DFT results

WC predicts that RbKMoCl4Br2 (space group C2) has an electronic density of states near the Fermi level (within about 0.4 eV) of 0.415 states/eV per atom, a degree of spin polarisation around E_F of 99.86 % and a largest local spin magnetic moment μ_spin of 1.286 μ_B.